DFT results

compound; space group; case; functional; remark; result
α-quartz SiO₂; -; F in an interstitial position paired with F in an interstitial position, charge -1, spin 1/2, about C1 symmetry, nucleus: F with 1 Si at 1.66 Å, part of the defect, 3.49 Å from the atom with the most spin; r2SCAN on HSE06 geometries; "this charge is never the stable one; HSE06, which gave the structure, may spread the hole too far; in a test radical the isotropic part was over 25% off the all-electron value"; "isotropic ¹⁹F hyperfine coupling a 9.38 MHz; axial ¹⁹F hyperfine coupling b (A∥ = a + 2b) 34.8 MHz"
amorphous multicomponent oxide with In, Ga and Zn cations in a mole ratio of 1:2:1; -; "Ga atom (bonded to 4 O; 3.37 Å from the defect) at an O vacancy (charge 0; the missing O was bonded to 3 Ga; nearest metals Ga at 1.5 Å, Ga at 1.7 Å, Ga at 2.6 Å, Ga at 3.4 Å and Zn at 3.4 Å)"; r2SCAN; "not checked against measurements; a learned potential made the glass; with the core hole its sign may differ"; "initial-state Ga 1s binding-energy shift (relative to its element's mean in the defect-free film) -0.25 eV; initial-state Ga 1s binding-energy shift (relative to the same atom without the defect) 0.02 eV"
hydroxylated monoclinic HfO2(001), with 7.6 bridging OH per nm²; -; "band of the Hf-Cl stretch of Cl bonded to two Hf (mixed with the skeletal bend at Hf bonded to Cl and six O; one mode per cell) at the reacting site after the step O-H* + HfCl4 → O-HfCl3* + HCl, 1.1 nm² cell"; PBEsol; the product may have lower forms; mean length of the stretching bonds 2.425 Å
amorphous In-Zn oxide (In:Zn = 1:5); -; "In atom (with a share of the trapped electrons; neighbours O at 2.09, 2.19 and 2.22 Å; nearest metal Zn at 2.75 Å; 2.31 Å from the defect) at interstitial H (charge -1; as a hydroxyl; nearest metals In at 2.3 Å, Zn at 2.4 Å, Zn at 2.5 Å, Zn at 2.5 Å and Zn at 2.6 Å)"; r2SCAN; "not checked against measurements; a learned potential made the glass; metals trap two of the electrons, and in HSE06 such forms are almost never as stable as charge +1; without the cell's charged background, about 0.2 eV higher per unit of positive charge; with the core hole its sign may differ"; "initial-state In 1s binding-energy shift (relative to its element's mean in the defect-free film) 0.27 eV; initial-state In 1s binding-energy shift (relative to the same atom without the defect) 0.06 eV"
amorphous multicomponent oxide with In, Ga and Zn cations in a mole ratio of 3:1:2; -; "O atom (bonded to 3 In and 1 Zn; 2.88 Å from the defect) at interstitial H (charge -1; as H on metal; nearest metals In at 1.7 Å, In at 3.1 Å, In at 3.3 Å, Ga at 3.6 Å and Zn at 3.7 Å)"; r2SCAN; "such values missed their lab check; a learned potential made the glass; usually not the lowest form at this charge; the sign means little, as η is near 1"; "quadrupole coupling C_Q of ¹⁷O -1.93 MHz; field-gradient asymmetry η 0.98"
monoclinic (P21/c) ZrO2 with La on 6.25% of the cation sites, Ge on 3.12% of the cation sites and compensating vacancies on 1.56% of the O sites; -; stress-free, one quasi-random Zr29La2GeO63 cell; HSE06 on r2SCAN+rVV10 geometries; not checked against measurements; energy relative to the polar Pca21 phase -42.5 meV per formula unit
hydroxylated α-Al₂O₃(0001) surface (15.3 bridging OH nm⁻²); -; "reaction O-MoF5* + H2O → O-MoF4(OH)* + HF (co-reactant's ligand exchange; following O-H* + MoF6 → O-MoF5* + HF; the grafted Mo is bonded to one O of the surface), A = 1.37 nm² per surface cell"; RPBE//r2SCAN+rVV10; "not checked against measurements; other bonds change too"; "reaction energy (from the separated reactants to the separated products) -0.09 eV; desorption energy of the gaseous product -0.04 eV"
InGaZnO₄ (amorphous); -; O atom (bonded to 3 In and 1 Zn at 2.04 to 2.20 Å), pristine, quenched model 3; r2SCAN with semicore states; "such values missed their lab check; a learned potential made the glass"; quadrupole coupling C_Q of ¹⁷O 1.68 MHz
perovskite KTaO3; -; (001) film at +2% biaxial strain, space group Amm2, pseudocubic axes a ≤ b, single domain at 0 K and fixed strain; PBEsol; "the same calculation in r2SCAN+rVV10 missed its lab check; the cell is polar, so this may be a frozen ferroelectric's response; the soft mode is very sensitive to the pseudopotentials"; "lowest principal static permittivity 32.2; middle principal static permittivity 45.0; highest principal static permittivity 52.2"
surface reaction CH₃CH(CH₃)CH(CH₃)CH₃_ads → CH₃CH(CH₃)C(CH₃)CH₃_ads + H_ads on single-crystal Ru(101̄1); -; -; r2SCAN+rVV10//rev-vdW-DF2; not checked against measurements; reaction energy (each species adsorbed separately) -0.26 eV
3C-SiC crystal (F-43m) with 3.0×10²¹ tellurium atoms per cubic centimeter incorporated on 6.25% of its carbon sites; -; neutral dopants arranged periodically, fixed undoped r2SCAN cell, without spin-orbit interaction; HSE06 on r2SCAN geometries; not checked against measurements; "Fermi level above the conduction band edge (undoped host with as many electrons in rigid bands) 1.439 eV; density of states at the Fermi level (undoped host with as many electrons in rigid bands) 7.9e+21 per eV per cm³"
4H-SiC; P6₃mc; Si vacancy, 4H polytype, charge -4, on the Si site with 4 C at 1.88 to 1.89 Å, atom: Si with 4 C at 1.77 to 1.92 Å, 3.0 Å from the defect; r2SCAN ΔSCF; "such values missed their lab check; the frozen core may make Si's shifts 10 to 20% too large"; "core-level Si 2p binding-energy shift (relative to the same site in the perfect crystal) -1.95 eV; core-level Si 2p binding-energy shift (relative to the mean over Si's sites in the perfect crystal) -1.93 eV; initial-state part of the Si 2p shift (relative to the same site in the perfect crystal) -1.93 eV; final-state (screening) part of the Si 2p shift (relative to the same site in the perfect crystal) -0.02 eV"